- Cs<sub>2</sub>O (P-3m1): r2SCAN+rVV10 shifted to the HSE06 gap ordinary refractive index at 589 nm 2.15, refractive index n<sub>c</sub> at 589 nm 2.16
- LaAuO<sub>2</sub> (P6<sub>3</sub>/mmc): r2SCAN shifted to the HSE06 gap ordinary refractive index at 589 nm 2.25, refractive index n<sub>c</sub> at 589 nm 2.18
- LaHoH<sub>2</sub>I<sub>4</sub> (P-6m2): r2SCAN+rVV10 shifted to the HSE06 gap ordinary refractive index at 589 nm 2.36, refractive index n<sub>c</sub> at 589 nm 2.33
- Li2HfTiRh2Sn2 (P-4m2): r2SCAN shifted to the HSE06 gap ordinary refractive index at 589 nm 6.22, refractive index n<sub>c</sub> at 589 nm 6.07